Calculated properties

| crystal | symmetry | system | theory | remark | result | observed |
|---|---|---|---|---|---|---|
| cristobalite-type germanium dioxide | #92 | - | PBE | doubtful: it includes the strain energy of another functional's geometry | formation energy from the elements -1.5 eV per atom | GeO2 (phase not stated): formation enthalpy = -131.7 kcal/mol, or -1.904 eV/atom (298 K) |
| chalcopyrite zinc tin antimonide(110) surface | - | 4.4 Å film | MACE-MPA-0 (machine-learned potential) | - | γ_surf 0.4 J m⁻² | - |
| La2Bi | I4/mmm | (100) surface, 9.3 Å film | AM05 | - | density of states N(E) averaged over approximately EF ± 0.2 eV 1.364 states/eV per atom | - |
| orthorhombic barium titanate (BaTiO3) | #35 | neutral oxygen vacancy defect (Vac_O) (5-fold site), under +2.4% of biaxial strain in the (110) plane, 40-atom cell, from the pure elements | PBE | - | formation enthalpy 5.5 eV | - |